DFT results

Within LDA, a neutral Se-site vacancy (site 8 of 8) in SnGe7Se8 [Pm] (32-atom cell, from the pure elements) is found to have a ΔE_f of 2.32 eV.

Al3Ir [P6_3/mmc] was studied in r2SCAN, where its average DOS within approximately ±0.2 eV of the Fermi level equals 0.205 states/eV per atom.

Within r2SCAN, Al3Co2RhHf3 [P31m] is found to have a lattice parameter along the a axis of 6.895 Å and a c of 3.446 Å.

Mg substituting for In (site 2 of 4) in In4AlAsSb4 [P1] (1 in 12) was studied in r2SCAN (remark: doubtful), where its ΔE_sub equals 0.10 eV.

A neutral Cd-site vacancy (site 4 of 4) in Cd2MgS3 [Cm] (36-atom cell, from the pure elements) was studied in optPBE-vdW (remark: doubtful: it includes the strain energy of another functional's geometry), where its ΔE_f equals 4.04 eV.

Within SOGGA, the (11-20) face of SnCd2S2Se [P3m1] (4.0 Å film) is found to have an electron affinity (EA) of 3.38 eV.

Within r2SCAN, a neutral As-site vacancy (site 5 of 5) in In8P3As5 [R3m] (48-atom cell) is found to have a computed maximum gap around the Fermi energy of 0.224 eV and a computed HOMO-LUMO energy gap ΔE_HL of 0.000 eV.

The (11-20) surface of Co3Zn [P-6m2] (3.8 Å film) was studied in HSE12s (remark: doubtful: the cells may be in different spin or electronic states, so their differences needn't come from the stated change), where its magnetization M equals 1.53 Bohr magnetons per atom.